First-principles data

With MACE-MPA-0 (machine-learned potential), we obtain for neutral Pb_Se (site 1 of 2) in Pb5Se3Te2 [#71] (30-atom cell, from the pure elements) a formation energy of 2.13 eV.
Calculations on Nb_Ta (3-fold site) in Ta3InB2 [#194] (1 in 18) with r2SCAN yield a lattice constant a of 3.273 Å, a lattice constant c of 19.42 Å, a mean distance from the doped site to its 3 nearest neighbours of 2.210 Å and a change in volume per atom of 0.085 %.
With HSE12s, we obtain for the (100) face of Rb3O4F [#139] (10.1 Å film) a work function of 4.08 eV.
Calculations on LiLaSn2 [#63] with r2SCAN+SOC yield a density of states within about 0.2 eV of the Fermi level of 0.280 states/eV per atom.
With r2SCAN, we obtain for Ge5Si [#4] a computed smallest direct gap of 0.893 eV.
Calculations on neutral Se_S (site 5 of 5) in Hf2Ta2S5Se3 [#156] (36-atom cell) with r2SCAN+D3(BJ) yield a density of states within about 0.4 eV of the Fermi level of 0.330 states/eV per atom.
Calculations on the (100) face of Co2Ni3Al2 [#12] (11.2 Å film) with PBEsol yield a magnetic moment of 0.46 μB/atom.
With HSE12, we obtain for the (100) face of Ti2MoGe2 [#127] (13.2 Å film) (remark: doubtful: it includes the strain energy of another functional's geometry) a surface energy of 2.57 J/m2.